Mg₂NiCu (110) [No. 225], 8.7 Å slab by r2SCAN+rVV10 (remark: doubtful: it includes the strain energy of another functional's geometry) → E_surf 1.34 J m-2
Ta2VO6 [C2/m] by LDA+U → maximum site-projected spin moment 2.674 μ_B
Li₂MnTeO₆ [No. 5], neutral interstitial H atom (Hᵢ), 30-atom simulation cell by r2SCAN+rVV10 → net spin magnetic moment per cell 10 μ_B, maximum site-projected spin moment 3.384 μ_B
MgBeSe₂ (110) [No. 122], 10.0 Å slab by HSE06 → IP 6.65 eV
In₃GaPAs₃ (010) [No. 8], 10.5 Å slab by HSE06 → E_surf 0.56 J m-2
Sr₃LaPd₄ [No. 123], neutral La-site vacancy (VLa), 32-atom supercell, referenced to the pure elements by vdW-DF2 (remark: doubtful: it includes the strain energy of another functional's geometry) → E_form 2.38 eV
Li4Ba3Bi4 [C2/m], neutral Bi vacancy (6-fold site), 33-atom cell by r²SCAN → average outward movement of the atoms coordinating the defect site 0.194 Å, maximum host-atom displacement 0.260 Å
K₂BaThS₄ [No. 10], Br at the S position (BrS) (next to 2 Ba, 3 K and 1 Th), 1 of 16 replaced by HSE06 → calculated largest energy gap near the Fermi level 3.215 eV, calculated HOMO-LUMO energy gap ΔEHL 0.000 eV